Nb₂Ni₂GeSi₃ [Pm] | DFT-PBE | mean distance d_avg of the 12 nearest atoms from the Nb site 2.830 angstrom
NbCrB7C [Pm] | DFT-PBEsol | mean distance d_avg of the 12 nearest atoms from the Nb site 2.279 angstrom